Simulation summary

crystal & system & functional & remark & interstitial H migration energy along [$\bar{1}$11] [eV] & interstitial H migration energy along [1$\bar{1}$2] [eV] \\
\hline
H diffusion along the coincidence interface of Mo(110) with Ru(0001) & matched at 15:16 surface cells, rotated by 24.7°, Ru strained by 3% and 0.9% & r²SCAN & this method missed its lab check; an idealized interface & 0.48 & 0.48 \\